Q: What does r²SCAN+rVV10 give for CsFeScTe3 (P21/m)?
A: The mean atoms-in-molecules (AIM) basin volume for Cs is 38.6 Å³, the mean atoms-in-molecules (AIM) basin volume for Fe is 14.9 Å³, the mean atoms-in-molecules (AIM) basin volume for Sc is 11.8 Å³ and the mean atoms-in-molecules (AIM) basin volume for Te is 44.8 Å³.

Task: estimate the r²SCAN+rVV10 result for AuBaSSe₂Y (Cmcm).
Answer: mean atoms-in-molecules (AIM) basin volume for Ba 25.9 Å³, mean atoms-in-molecules (AIM) basin volume for Y 14.8 Å³, mean atoms-in-molecules (AIM) basin volume for Au 22.9 Å³, mean atoms-in-molecules (AIM) basin volume for Se 31.7 Å³ and mean atoms-in-molecules (AIM) basin volume for S 24.9 Å³

Q: What does r²SCAN+rVV10 give for Br₇SY₃ (P3m1)?
A: The mean atoms-in-molecules (AIM) basin volume for Y is 14.7 Å³, the mean atoms-in-molecules (AIM) basin volume for S is 35.1 Å³ and the mean atoms-in-molecules (AIM) basin volume for Br is 39.2 Å³.

Task: estimate the r²SCAN result for Zr5Zn3In (P63/mcm).
Answer: mean atoms-in-molecules (AIM) basin volume for Zr 18.1 Å³, mean atoms-in-molecules (AIM) basin volume for Zn 21.5 Å³ and mean atoms-in-molecules (AIM) basin volume for In 24.3 Å³

Q: What does r²SCAN give for Ca₃In₃NiSi₂ (P-62m)?
A: The mean atoms-in-molecules (AIM) basin volume for Ca is 14.0 Å³, the mean atoms-in-molecules (AIM) basin volume for Ni is 20.2 Å³, the mean atoms-in-molecules (AIM) basin volume for In is 25.1 Å³ and the mean atoms-in-molecules (AIM) basin volume for Si is 30.1 Å³.

Task: estimate the r²SCAN result for Ca₁₂Rh₅ (I4/m).
Answer: mean atoms-in-molecules (AIM) basin volume for Ca 16.8 Å³ and mean atoms-in-molecules (AIM) basin volume for Rh 49.3 Å³

Task: estimate the r²SCAN result for CaN₄ZnZr₂ (Cmcm).
Answer: mean atoms-in-molecules (AIM) basin volume for Ca 12.4 Å³, mean atoms-in-molecules (AIM) basin volume for Zn 9.6 Å³, mean atoms-in-molecules (AIM) basin volume for Zr 10.8 Å³ and mean atoms-in-molecules (AIM) basin volume for N 14.6 Å³

Task: estimate the r²SCAN result for GaZn (P4/mmm).
Answer: mean atoms-in-molecules (AIM) basin volume for Zn 14.8 Å³ and mean atoms-in-molecules (AIM) basin volume for Ga 16.9 Å³

Task: estimate the r²SCAN+U result for Br₆Fr₂Pu (Fm-3m).
Answer: mean atoms-in-molecules (AIM) basin volume for Fr 44.9 Å³, mean atoms-in-molecules (AIM) basin volume for Pu 19.0 Å³ and mean atoms-in-molecules (AIM) basin volume for Br 41.3 Å³

Task: estimate the r²SCAN result for Fe₅Ti (Cmmm).
Answer: mean atoms-in-molecules (AIM) basin volume for Ti 9.5 Å³ and mean atoms-in-molecules (AIM) basin volume for Fe 12.7 Å³

Q: What does r²SCAN give for Hf7ZrO16 (P1)?
A: The mean atoms-in-molecules (AIM) basin volume for Hf is 9.8 Å³, the mean atoms-in-molecules (AIM) basin volume for Zr is 9.9 Å³ and the mean atoms-in-molecules (AIM) basin volume for O is 11.9 Å³.

Q: What does r²SCAN give for La2Ni3PdSi4 (P-4m2)?
A: The mean atoms-in-molecules (AIM) basin volume for La is 19.8 Å³, the mean atoms-in-molecules (AIM) basin volume for Ni is 14.8 Å³, the mean atoms-in-molecules (AIM) basin volume for Pd is 19.0 Å³ and the mean atoms-in-molecules (AIM) basin volume for Si is 15.8 Å³.

Task: estimate the r²SCAN result for Ta4Zn5 (I4/mmm).
Answer: mean atoms-in-molecules (AIM) basin volume for Ta 16.8 Å³ and mean atoms-in-molecules (AIM) basin volume for Zn 15.3 Å³

Q: What does r²SCAN give for ScAl2F9 (P-3m1)?
A: The mean atoms-in-molecules (AIM) basin volume for Sc is 8.0 Å³, the mean atoms-in-molecules (AIM) basin volume for Al is 3.0 Å³ and the mean atoms-in-molecules (AIM) basin volume for F is 14.9 Å³.

Q: What does r²SCAN give for La2Pd3PtSn2 (P3m1)?
A: The mean atoms-in-molecules (AIM) basin volume for La is 21.4 Å³, the mean atoms-in-molecules (AIM) basin volume for Pd is 21.4 Å³, the mean atoms-in-molecules (AIM) basin volume for Pt is 24.9 Å³ and the mean atoms-in-molecules (AIM) basin volume for Sn is 22.9 Å³.

Task: estimate the r²SCAN result for AuCu₂Ti (F-43m).
Answer: mean atoms-in-molecules (AIM) basin volume for Ti 9.7 Å³, mean atoms-in-molecules (AIM) basin volume for Cu 13.1 Å³ and mean atoms-in-molecules (AIM) basin volume for Au 20.9 Å³

Q: What does r²SCAN+rVV10 give for CsZnCl3 (C2/m)?
A: The mean atoms-in-molecules (AIM) basin volume for Cs is 37.4 Å³, the mean atoms-in-molecules (AIM) basin volume for Zn is 12.5 Å³ and the mean atoms-in-molecules (AIM) basin volume for Cl is 33.1 Å³.

Q: What does r²SCAN give for Ga₇PdY₂ (P4mm)?
A: The mean atoms-in-molecules (AIM) basin volume for Y is 17.0 Å³, the mean atoms-in-molecules (AIM) basin volume for Pd is 22.6 Å³ and the mean atoms-in-molecules (AIM) basin volume for Ga is 18.8 Å³.

Q: What does r²SCAN give for As₁₂Co₃Ni (R-3)?
A: The mean atoms-in-molecules (AIM) basin volume for Co is 11.4 Å³, the mean atoms-in-molecules (AIM) basin volume for Ni is 11.8 Å³ and the mean atoms-in-molecules (AIM) basin volume for As is 19.4 Å³.

Task: estimate the r²SCAN result for Mo₂P₃ (C2/m).
Answer: mean atoms-in-molecules (AIM) basin volume for Mo 13.3 Å³ and mean atoms-in-molecules (AIM) basin volume for P 17.0 Å³

Task: estimate the r²SCAN+rVV10 result for AgBr₄K (C2/c).
Answer: mean atoms-in-molecules (AIM) basin volume for K 22.1 Å³, mean atoms-in-molecules (AIM) basin volume for Ag 19.1 Å³ and mean atoms-in-molecules (AIM) basin volume for Br 35.8 Å³

Task: estimate the r²SCAN result for Au₈GeSb₂ (C2/m).
Answer: mean atoms-in-molecules (AIM) basin volume for Au 20.5 Å³, mean atoms-in-molecules (AIM) basin volume for Ge 13.8 Å³ and mean atoms-in-molecules (AIM) basin volume for Sb 21.8 Å³

Task: estimate the r²SCAN+U+rVV10 result for Fr2VCl6 (I4/mmm).
Answer: mean atoms-in-molecules (AIM) basin volume for Fr 38.9 Å³, mean atoms-in-molecules (AIM) basin volume for V 8.3 Å³ and mean atoms-in-molecules (AIM) basin volume for Cl 30.4 Å³

Q: What does r²SCAN+rVV10 give for Tl2PdAs2Se6 (P-3)?
A: The mean atoms-in-molecules (AIM) basin volume for Tl is 29.1 Å³, the mean atoms-in-molecules (AIM) basin volume for Pd is 15.7 Å³, the mean atoms-in-molecules (AIM) basin volume for As is 20.4 Å³ and the mean atoms-in-molecules (AIM) basin volume for Se is 28.6 Å³.